Simulation summary

Within ωB97M-V/SMD//B3LYP-D4 with 12 explicit outer waters, the equilibrium [Zr(C₂H₃O₂)(OH)(H₂O)₅]²⁺ + H₂O ⇌ [Zr(C₂H₃O₂)(OH)₂(H₂O)₅]⁺ + H⁺ in aqueous solution (ligand, in any protonation state: acetate) (remark: this method missed its lab check; the method's mean absolute error on like measurements is 1.6 log units) is found to have a negative base-10 logarithm of the acid dissociation constant at 25 °C of 3.8 and a standard Gibbs free energy of reaction at 25 °C of 21.5 kJ/mol.

Within r2SCAN+rVV10, the band of the W-C stretch of CH bonded to two C and W (mixed with the skeletal bend at CH bonded to two C and two W; skeletal bend at CH bonded to two C and W; the lower in wavenumber of 2 such; one mode per cell) at the reacting site after the step aniline → NHPh* + H* (aniline dissociates at a bond to H) on clean (110) surface of tungsten (lateral cell size 1.1 nm²) (remark: such values missed their lab check in r2SCAN+rVV10; the product may have lower forms) is found to have a harm. freq. of 487 cm-1.

Within ωB97M-V/SMD//B3LYP-D4, In-P bond oxidation by H₂O₂ + H₃O⁺ (aqueous, In(OH)₂(H₂O)-PH₂ cluster as a model for InP) (stepwise oxidation mechanism, with 3 additional explicit waters, etchant as a preformed complex at 1 M) (remark: this method missed its lab check; includes the metal's uptake of water; the metal may hold too few waters) is found to have a G(reactant complex) − G(separated reactants) at 25 °C of -61.9 kJ/mol and a Gibbs energy of the third transition state relative to the separated reactants (In-O forms and In-P breaks, 25 °C) of -342.9 kJ/mol.

The reaction O-VOCl2* + H2O → O-VCl2(OH)2* (addition across a double bond; following O-H* + VOCl3 → O-VOCl2* + HCl; the grafted V is bonded to one O of the surface) on SiO₂(101) surface (α-cristobalite) bearing 4.9 OH/nm² as single silanols (1.63 nm² slab cell) was studied in r2SCAN+rVV10, where its zero-point vibrational contribution to the activation energy out of the adsorbed precursor state equals -0.11 eV, its ZPE correction to the apparent activation barrier, measured from the separated reactants equals 0.00 eV, its ZPE(adsorbed state before reaction) − ZPE(separated reactants) equals 0.11 eV and its zero-point energy correction to the reaction energy from the separated reactants to the product equals 0.09 eV.

An O atom (bonded to 1 In and 2 Ga; 3.30 Å from the defect) at interstitial H (charge -1; as H on metal; nearest metals Ga at 1.5 Å, Ga at 2.4 Å, Ga at 2.8 Å, Ga at 3.1 Å and Ga at 3.3 Å) in amorphous In-Ga-Zn oxide (In:Ga:Zn = 2:3:1) was studied in DFT-r2SCAN (remark: such values missed their lab check; a learned potential made the glass; usually not the lowest form at this charge; includes a lasting rearrangement of the glass), where its oxygen-17 quadrupolar coupling C_Q equals -5.15 MHz and its EFG tensor asymmetry equals 0.89.

Within HSE06 on r2SCAN geometries, an O atom (bonded to 3 In and 1 Zn; 3.48 Å from the defect) at an O vacancy with one H 3.5 Å away (charge -1; as H on metal; the missing O was bonded to 3 In and 1 Ga; the metals nearest to the vacant site are In at 1.6 Å, In at 1.8 Å, In at 2.2 Å, Zn at 3.5 Å and Ga at 3.6 Å) in am-InGaZnO₄ (remark: such values missed their lab check; a learned potential made the glass; metals trap two of the electrons, and in HSE06 such forms are almost never as stable as charge +1) is found to have an oxygen-17 quadrupolar coupling C_Q of 1.98 MHz.

a single Ni adatom at an A step (with a square microfacet) of Ag(111) was studied in transition-state theory on r2SCAN+rVV10 (remark: this method missed its lab check on barriers; functionals disagree on its spin; only a scale, as the barrier is under 3 kT), where its rate constant k(100 °C) per path for terrace hops equals 1.8e+11 s⁻¹, its rate constant k(250 °C) per path for terrace hops equals 3.6e+11 s⁻¹ and its rate constant k(400 °C) per path for terrace hops equals 5.4e+11 s⁻¹.

Si-doped InN (P63mc, 6.25% of In sites substituted, 2.0×10²¹ cm⁻³) (periodic dopants in the neutral charge state, lattice vectors of the r2SCAN-relaxed undoped host, spin-orbit effects omitted) was studied in TASK on r2SCAN geometries (remark: the same calculation in HSE06 missed its lab check), where its Fermi energy EF above the valence-band maximum (VBM) equals 2.399 eV, its increase in the optical absorption threshold energy equals 2.087 eV, its optical (conductivity) effective mass of electrons equals 0.571 m0 and its bare plasma energy equals 2.20 eV.

Within DFT-r2SCAN, Cl in an interstitial position (Clᵢ) in c-BP (charge state +1) is found to have a d(Cl–P) for the 2nd closest P atom of 2.39 Å and a radial Cl–P force constant kr (2nd closest neighbouring P atom) of 6.5 eV/Å².

Within PBE0-D3(BJ)/SMD//B3LYP-D4 with 12 explicit outer waters, the reaction [Ce(H₂O)₈]³⁺ + C₇H₃NO₄²⁻ ⇌ [Ce(C₇H₃NO₄)(H₂O)₆]⁺ + 2 H₂O in aqueous solution (ligand, in any protonation state: dipicolinate) (remark: the same calculation in ωB97M-V/SMD missed its lab check; the method's mean absolute error on like measurements is 3.3 log units; a structure keeps a stray imaginary mode) is found to have a log stability constant (log₁₀ K) at 25 °C of 14.0.

an O vacancy near the SiO₂ interface on the polar faces of 4H-SiC (model 3) (0.6 Å into the amorphous SiO2 from interface 2, the C face, (000-1), of 4H-SiC against SiO2, at a site bonded to 1 C + 1 Si) was studied in DFT-r2SCAN (remark: one site in one model; shallow levels aren't counted), where its charge state of lowest formation energy for EF from Ev to Ec of 4H-SiC equals 0.00 e.

Within RPBE//rev-vdW-DF2, H₂O* dissociating to OH* + H* on Ru(10-15) at 2.4 Me-amd/nm² (1.69 nm² cell, Me-amd: N,N'-dimethylacetamidinate) is found to have an activation energy from the adsorbed reactant of 0.54 eV and a transition-state energy relative to the separately adsorbed products of 0.95 eV.

An O atom (bonded to 3 In and 1 Zn; 3.03 Å from the defect) at an O vacancy holding one H (charge +1; as H on metal; the missing O was bonded to 3 In and 1 Zn; nearest metals In at 2.3 Å, In at 2.4 Å, In at 2.4 Å, Zn at 2.7 Å and In at 2.9 Å) in amorphous InZnO_x (In/Zn = 2/1) was studied in HSE06 on r2SCAN geometries (remark: such values missed their lab check; a learned potential made the glass; the structure isn't a minimum in HSE06; includes a lasting rearrangement of the glass), where its oxygen-17 quadrupolar coupling C_Q equals 1.65 MHz.

A vacancy–Hf defect pair (Vac_N–Hf_Al) in w-AlN (charge -1, spin 1/2, about C1 symmetry, nucleus: Al with 4 N at 1.87 to 1.90 Å, 5.3 Å from the atom with the most spin) was studied in r2SCAN on HSE06 geometries (remark: the isotropic part lacks core polarization), where its isotropic ²⁷Al HFCC equals 30.9 MHz and its axial part b of the aluminum-27 hyperfine interaction (A∥ = A_iso + 2b) equals 1.88 MHz.

Ga migration by the vacancy mechanism in TiTaN2 (space group I41/amd) (an ordered alloy, on N's site, paired with a vacancy of N) was studied in optB86b-vdW on r2SCAN geometries (remark: not checked against measurements; activation energies built on it missed their lab check), where its in-plane migration barrier, (001) plane equals 2.76 eV, its upper bound on the 3D migration barrier equals 2.81 eV and its peak energy of the highest impurity–vacancy exchange step, measured from the most strongly bound impurity–vacancy pair equals 2.76 eV.

An O atom (bonded to 2 In and 2 Zn; 2.70 Å from the defect) at interstitial H (charge -1; as H on metal; nearest metals Zn at 1.6 Å, Zn at 1.8 Å, Ga at 2.5 Å, Zn at 3.1 Å and In at 3.2 Å) in amorphous In-Ga-Zn oxide (In:Ga:Zn = 1:3:6) was studied in DFT-r2SCAN (remark: not checked against measurements; a learned potential made the glass; usually not the lowest form at this charge; without the cell's charged background, about 0.2 eV higher per unit of positive charge; with the core hole its sign may differ), where its initial-state chemical shift of the O 1s binding energy from its mean in the defect-free film equals -0.58 eV and its initial-state oxygen 1s core-electron binding energy minus that of the same atom without the defect equals -0.05 eV.

cubic Rh (space group No. 225) (relaxed [111] tensile loading at a fixed hydrostatic pressure of 4 GPa, with the pressurized crystal as the stress and strain reference) was studied in DFT-r2SCAN (remark: run without spin, though a magnetic state lies lower at the highest stress), where its length of the most stretched Rh–Rh bond at 0% tensile strain equals 2.675 Å, its length of the most stretched Rh–Rh bond at 1% tensile strain equals 2.691 Å, its length of the most stretched Rh–Rh bond at 2.5% tensile strain equals 2.715 Å, its length of the most stretched Rh–Rh bond at 5% tensile strain equals 2.757 Å and its length of the most stretched Rh–Rh bond at 7.5% tensile strain equals 2.799 Å.

A recoiling Ga atom in GaP (space group F-43m) (bonded to 4 P, 144-atom cell at 0 K, kicked along [0.27 -0.77 1], 48° from pointing at a bonded neighbour, on a line that passes 0.9 Å from the Ga atom 3.8 Å ahead, one trajectory after a recoil of 13.1 eV) was studied in DFT-r2SCAN (remark: not checked against measurements), where its stored defect energy after relaxation equals 6.42 eV.

Within DD-r2SCAN, Co on Sn's site in rutile SnO2 (space group P42/mnm) (net spin 3 μB at charge 0 and 4 μB at charge -1, in a metastable form at charge 0) is found to have a ΔQ (0/-1) of 1.50 amu^½ Å and a largest atom displacement on changing charge state, 0/-1 of 0.11 Å.

Within TASK on r2SCAN geometries, Zn₂SnO₄ (P₄₁₂₂) with H at 1.5×10²¹ cm⁻³ on 3.12% of O sites (neutral charge state, periodic dopant images, 3 Zn and 1 Sn nearest neighbours, cell held at the pristine r2SCAN lattice, site symmetry 1, SOC neglected) (remark: the same calculation in HSE06 missed its lab check; the Fermi level is uncertain) is found to have a Fermi energy EF above the valence-band maximum (VBM) of 4.082 eV and an increase in the optical absorption threshold energy of 1.188 eV.

Within rev-vdW-DF2, the CCOH adsorbate on the Al/Ru-terminated RuAl(110) facet is found to have a q_ads (Bader) of -0.70 e, an adsorption-induced work function change at a coverage of one adsorbate per 1.01 nm² of -0.18 eV and a highest adsorbate normal-mode frequency (harmonic approximation) of 3592 cm-1.

one cesium atom on an unsupported 1T-HfS₂ monolayer with two sulfur vacancies, one on each side, at the closest possible distance (adatom at its adsorption site, supercell with 46 sheet atoms) was studied in HSE06+rVV10 on r2SCAN+rVV10 geometries, where its top filled electronic level, measured from the vacuum level on the side where the atom sits equals -3.93 eV and its absolute LUMO level on the vacuum scale, atom side equals -3.64 eV.

A S–In defect pair (S_Ge–In_Ge) in Ge-I (at the measured lattice, charge 0, spin 1/2, about C3v symmetry, nucleus: Ge with 4 Ge at 2.45 Å, 7.93 Å from the atom with the most spin, mean of 6 alike) was studied in DFT-HSE06 (remark: the cell is far too small for this state; sensitive to the k-mesh), where its Voronoi atomic spin population ρ equals 0.008 electrons, its PAW-sphere s spin population of the atom equals 0.003 electrons and its local p-channel spin population (PAW-sphere projection) equals 0.001 electrons.

ZnSe (F-43m) with Br on 3.12% of the Se sites (6.9×10²⁰ cm⁻³) (periodic array of neutral dopants, at the undoped r2SCAN lattice, no spin-orbit coupling) was studied in DFT-r2SCAN (remark: not checked against measurements; the sampled k-points may miss some valleys), where its height of the Fermi level above the conduction band bottom in the undoped crystal with the same free-electron density and a uniform neutralising background equals 1.167 eV.

An In atom (bonded to 5 O; 3.98 Å from the defect) at an O vacancy holding one H (charge +1; as H on metal; the missing O was bonded to 3 In; nearest metals In at 2.1 Å, In at 2.2 Å, In at 2.2 Å, In at 3.0 Å and In at 3.5 Å) in amorphous In-Ga-Zn-O (In:Ga:Zn = 4:1:1) was studied in HSE06 on r2SCAN geometries (remark: such values missed their lab check, which had only other elements; a learned potential made the glass; the sign means little, as η is near 1), where its ¹¹⁵In NQCC (C_Q) equals 185 MHz.

An ordered monolayer of the phosphonic acid C4H11O3P (R-PO(OH)2 → RPO3H* + ½ H2, R = butyl) on bare Cu(110) was studied in BEEF-vdW on rev-vdW-DF2 geometries (remark: this kind of calculation missed its lab check), where its surface coverage that minimizes the energy per molecule (out of 3.19, 3.72 and 4.46) equals 3.72 molecules/nm².

Within HSE06 on r2SCAN geometries, an O atom (bonded to 1 In and 3 Zn; 3.99 Å from the defect) at an O vacancy with one H 3.4 Å away (charge -1; as H on metal; the missing O was bonded to 3 In and 1 Zn; the metals nearest to the vacant site are In at 1.7 Å, Zn at 2.0 Å, Zn at 2.2 Å, Zn at 2.7 Å and Zn at 3.0 Å) in amorphous InZnO_x (In/Zn = 1/3) (remark: such values missed their lab check; a learned potential made the glass; it may ionize in a larger cell; metals trap two of the electrons, and in HSE06 such forms are almost never as stable as charge +1; the sign means little, as η is near 1) is found to have an oxygen-17 quadrupolar coupling C_Q of -1.33 MHz.

Cr in an interstitial position (Crᵢ) in YAG (Al₅Y₃O₁₂) (space group No. 230) was studied in DFT-HSE06 (remark: a lower state may be missing; less sure for a partly filled d or f shell; the host's gap may be too narrow; this method missed its lab check), where its trap level Et − Ev (4+/3+) equals 0.89 eV, its trap depth Ec − Et (4+/3+) equals 5.39 eV, its trap level Et − Ev (3+/2+) equals 3.19 eV, its trap depth Ec − Et (3+/2+) equals 3.09 eV, its trap level Et − Ev (2+/+) equals 4.61 eV and its trap depth Ec − Et (2+/+) equals 1.67 eV.

Hf-site Co (Co_Hf) in tetragonal HfSiO₄ (space group No. 141) (charge 0, spin 5/2, about Cs symmetry, nucleus: O with 1 Si at 1.63 Å, 1 Co at 1.98 Å and 1 Hf at 2.23 Å, 1.98 Å from the atom with the most spin) was studied in r2SCAN on HSE06 geometries (remark: the sign means little, as η is near 1), where its oxygen-17 quadrupole coupling constant (QCC) equals -2.73 MHz.

the Si-O bond-breaking step in wet etching of Hf silicate by aqueous H₃PO₄ (cluster model SiF₃-OHf(OH)₃) (plus 3 explicit H2O, etchant conc. 1 M, proceeding associatively) was studied in r2SCAN-D4/SMD//B3LYP-D4 (remark: this method missed its lab check; the metal has fewer neighbors than in many solids, so may react far more easily than its film; the metal may hold too few waters; forms with a further bridge, which can be much lower, were left out), where its ΔG‡ at 25 °C (maximum rise in G from the reactants or any prior minimum) equals 57.6 kJ/mol and its log10 of the per-bond transition state theory rate in s⁻¹ at 25 °C in 1 M etchant equals 2.7.

The etch step (*GeCl)(*Si)2SiCl + Cl2(g) → (*Si)2SiCl2 + *GeCl2 (Cl2 breaking the Si-Ge dimer bond) on Si0.5Ge0.5(100)-(2×1), with one Cl on each dimer atom (at the Si that starts bonded to Cl at 2.05, Si at 2.34, Si at 2.36 and Ge at 2.47 Å, whose 2.47 Å bond breaks, 1.22 nm² cell) was studied in r2SCAN+rVV10 (remark: one random arrangement of the alloy), where its out-of-plane dipole change per cell with the reaction products still adsorbed (relative to the surface before reaction, positive outwards) equals 0.01 e Å.

Within r2SCAN+rVV10, an As dangling bond (backed by one As, one Ga and one In) near the interface of Al2O3 on As-terminated In0.5Ga0.5As(001) (1.4 Å into the In0.5Ga0.5As from interface 2, the lower As-terminated (001) face of In0.5Ga0.5As against Al2O3, total charge 0, reaction: As-H + H2O → As-OH + H2) (remark: one path at one site in one model; an end point may not be fully relaxed; may include a change elsewhere in the stack; more than one step, with one saddle converged; the path dips below its start; not checked against measurements) is found to have an ETS − EIS of 1.62 eV.